Simulation summary

- H_O (one H on an O site) in amorphous In-Al-Zn oxide with In:Al:Zn = 3:1:2: HISS (remark: a learned potential made the glass; not checked against measurements) SD over sites of the vacancy-filling reaction energy per H atom, H2 gas as source, charge 0 before and +1 after filling, E_F = E_CBM 0.64 eV, SD over sites of the vacancy-filling reaction energy per H atom, H2 gas as source, charge +2 before and +1 after filling, E_F = E_CBM 0.59 eV
- an O vacancy holding one H in amorphous In-W oxide (In:W = 14:1): HSE (remark: a learned potential made the glass; not checked against measurements; only 6 of 12 sites gave a value) SD over sites of the vacancy-filling reaction energy per H atom, H2 gas as source, charge +2 before and +1 after filling, E_F = E_CBM 0.22 eV